(110)-oriented cubic Li3Cd surface [Fm-3m], 11.6 Å thick film / PBEsol / mean nearest-neighbour distance: 2.781 Å / slab thickness between the outermost nuclei: 9.499 Å / smallest interatomic separation: 2.726 Å
(010)-oriented monoclinic Sc3AlN4 surface [P2_1/m], 4.6 Å thick film / PBEsol / mean nearest-neighbour distance: 1.968 Å / slab thickness between the outermost nuclei: 3.616 Å / smallest interatomic separation: 1.835 Å
(110)-oriented beta-tin surface [I4_1/amd], 12.6 Å thick film / PBE / mean nearest-neighbour distance: 3.048 Å / slab thickness between the outermost nuclei: 10.54 Å / smallest interatomic separation: 3.029 Å
(111)-oriented L12 MgAg3 surface, 4.7 Å thick film / PBEsol / mean nearest-neighbour distance: 2.869 Å / slab thickness between the outermost nuclei: 2.372 Å / smallest interatomic separation: 2.866 Å
(11-20)-oriented rhombohedral PtCoSi4 surface [R-3m], 7.7 Å thick film / PBEsol / mean nearest-neighbour distance: 2.324 Å / slab thickness between the outermost nuclei: 6.016 Å / smallest interatomic separation: 2.262 Å
(11-20)-oriented CuPt-ordered Ga2PAs surface [R3m], 8.0 Å thick film / PBE / mean nearest-neighbour distance: 2.388 Å / slab thickness between the outermost nuclei: 6.664 Å / smallest interatomic separation: 2.351 Å
LiBeAs [P4/nmm], (100) surface, 11.3 Å film / PBE / mean nearest-neighbour distance: 2.387 Å / slab thickness between the outermost nuclei: 9.521 Å / smallest interatomic separation: 2.193 Å
(010)-oriented monoclinic Ni2GeSi surface [P2_1/m], 6.8 Å thick film / PBE / mean nearest-neighbour distance: 2.285 Å / slab thickness between the outermost nuclei: 5.286 Å / smallest interatomic separation: 2.252 Å
MgHg2Te3 [I-4m2], (100) surface, 6.9 Å film / r2SCAN / mean nearest-neighbour distance: 2.781 Å / slab thickness between the outermost nuclei: 5.115 Å / smallest interatomic separation: 2.735 Å
monoclinic SbNbSe4 [P2/m], two-dimensional (2D) nanosheet, layer count 1 / PBE+D3(BJ) / mean nearest-neighbour distance: 2.625 Å / thickness d from the bottommost to the topmost atom: 3.167 Å / a-axis lattice constant: 3.666 Å / length of lattice vector b: 6.746 Å
germanium dioxide, (001) surface slab, ≈7 Å thick, Ge → Nb substitution at the outermost Ge sites / PBEsol / mean nearest-neighbour distance: 1.895 Å / thickness d from the bottommost to the topmost atom: 5.877 Å / distance from a substituted site to the nearest host atom in the film: 1.892 Å
LaMgSi [I41md], (110) surface, 7.7 Å film / LDA / mean nearest-neighbour distance: 2.701 Å / slab thickness between the outermost nuclei: 5.818 Å / smallest interatomic separation: 2.513 Å
(110)-oriented cubic aluminum nitride surface [F-43m], 7.8 Å thick film / r2SCAN / mean nearest-neighbour distance: 1.836 Å / slab thickness between the outermost nuclei: 6.140 Å / smallest interatomic separation: 1.779 Å
(100)-oriented orthorhombic GaAlAs2 surface [Pmn2_1], 6.0 Å thick film / r2SCAN / mean nearest-neighbour distance: 2.439 Å / slab thickness between the outermost nuclei: 4.483 Å / smallest interatomic separation: 2.424 Å
BAs [P63/mmc], sheet, 1 layer / rev-vdW-DF2 / mean nearest-neighbour distance: 1.958 Å / thickness d from the bottommost to the topmost atom: 0.000 Å / a-axis lattice constant: 3.391 Å
(11-20)-oriented rhombohedral NaCoOTe surface [R3m], 9.8 Å thick film / PBEsol (remark: doubtful: the cells may differ in a second way, such as a distortion that only some of them made, so their differences needn't come from the stated change) / mean nearest-neighbour distance: 2.113 Å / slab thickness between the outermost nuclei: 9.304 Å / smallest interatomic separation: 1.807 Å